[DFT (PBE)] In4Te3 (R-3m): density of states N(E) averaged over approximately EF ± 0.4 eV = 0.427 states/eV per atom
[DFT (PBEsol)] Al3GaNi4 (P4/mmm): density of states N(E) averaged over approximately EF ± 0.4 eV = 0.425 states/eV per atom
[DFT (PBE)] AgAl (P4/mmm): density of states N(E) averaged over approximately EF ± 0.4 eV = 0.358 states/eV per atom
[DFT (PBEsol)] CaZn2AsBi (P3m1): density of states N(E) averaged over approximately EF ± 0.4 eV = 0.106 states/eV per atom
[r2SCAN+SOC] WHfN2 (P-6m2): density of states N(E) averaged over approximately EF ± 0.4 eV = 0.145 states/eV per atom
[GFN1-xTB (tight binding)] GeSi4C4Sn (R3m), B substituting for C (site 3 of 4), 8.33% B: density of states N(E) averaged over approximately EF ± 0.4 eV = 0.052 states/eV per atom
[DFT (r2SCAN)] HfWS4 (Pmma): density of states N(E) averaged over approximately EF ± 0.4 eV = 0.447 states/eV per atom
[DFT (r2SCAN)] Ni7Zr4Ge6 (Im-3m): density of states N(E) averaged over approximately EF ± 0.4 eV = 0.757 states/eV per atom
[DFT (PBE)] Ru3YB2 (P6/mmm): density of states N(E) averaged over approximately EF ± 0.4 eV = 0.690 states/eV per atom
[DFT (r2SCAN)] Pd4S (P-421c): density of states N(E) averaged over approximately EF ± 0.4 eV = 0.551 states/eV per atom
[DFT (r2SCAN)] ThZn4 (I4/mmm), neutral C interstitial, under -1.5% of biaxial strain in the (001) plane, 25-atom cell: density of states N(E) averaged over approximately EF ± 0.4 eV = 0.438 states/eV per atom
[DFT (r2SCAN)] Ti3CN2 (P-3m1), Hf substituting for Ti (next to 3 C and 3 N), 16.7% Hf: density of states N(E) averaged over approximately EF ± 0.4 eV = 0.351 states/eV per atom